Q: What does r2SCAN give for ZrRh4In3 (space group I4/mmm, no. 139)?
A: The Bader partial charge averaged over Zr sites is 1.72 e, the Bader partial charge averaged over Rh sites is -0.85 e and the Bader partial charge averaged over In sites is 0.56 e.